* CH3C(CH3)C(CH3)CH3_ads on ruthenium (0001): rev-vdW-DF2 smallest bond length between C of the adsorbate and Ru of the surface 2.25 angstrom, max. C-C bond length (adsorbate) 1.51 angstrom